Computed values

Compound  Symmetry  Theory  Incompressibility [GPa]  measured
InSiS$_3$  #1  r2SCAN meta-GGA  23  -
ordered Sr$_{1.875}$Ca$_{0.125}$CuIrO$_6$  #82  r2SCAN+U  142  -
CoRu$_7$  #187  r2SCAN meta-GGA  314  -
Te$_5$O$_4$F$_{22}$  #88  r2SCAN+rVV10  16  -
Sm$_2$Pd$_4$Ga$_3$  #12  r2SCAN meta-GGA  95  -
NiSi$_3$P$_4$  #121  r2SCAN+rVV10  118  -
KHoTe$_2$  #166  r2SCAN+rVV10  33  -
Sc$_2$Zr$_8$O$_{19}$  #115  r2SCAN meta-GGA  206  -
AgGaTe$_2$ (silver gallium telluride)  #115  r2SCAN+rVV10  49  AgGaTe2 (chalcopyrite, I-42d): bulk modulus 35.7 GPa
Ac4GeTe3  Cmmm  r2SCAN+rVV10  55  -
Hf$_2$N (dihafnium nitride)  #164  r2SCAN meta-GGA  189  -
CaAlB3O7  Cmme  r2SCAN meta-GGA  198  -
In$_2$SnTe  #160  r2SCAN+rVV10  37  -
CaTi3O  Cmcm  DFT (PBEsol)  72  -
GdRu$_2$B$_2$  #70  r2SCAN meta-GGA  189  -
Li$_2$CuSb  #216  r2SCAN+rVV10  59  -
Sr$_4$BiV$_6$WO$_{22}$  #1  r2SCAN meta-GGA  78  -
Sr$_3$AlO  #221  r2SCAN meta-GGA  43  -
ZrAl$_8$C$_7$  #166  r2SCAN meta-GGA  179  -
ZnPbBiSb  #160  r2SCAN+rVV10  41  -
CsGaP  #71  r2SCAN meta-GGA  23  -
NiZr$_2$S$_4$  #12  r2SCAN meta-GGA  82  -
LaRh$_3$Si$_2$  #74  r2SCAN meta-GGA  176  -
Ba$_4$ZrRu$_3$O$_{12}$  #166  r2SCAN meta-GGA  132  -
Ca3Al3N5  P-1  r2SCAN meta-GGA  123  -
Ag2C3S3  P-1  r2SCAN meta-GGA  32  -
In$_2$BiTe  #164  r2SCAN+rVV10  28  -
Ti$_3$SnO  #221  r2SCAN meta-GGA  136  -
Cd(H$_2$PO$_3$)$_2$·H$_2$O  #2  r2SCAN+rVV10  37  -
Ag$_{16}$Hg$_8$CrSn$_7$Se$_8$S$_{24}$  #8  r2SCAN+rVV10  50  -
DyPtIn  #189  r2SCAN meta-GGA  112  -
Nd8Cr7IrO24  P-1  r2SCAN+U  196  -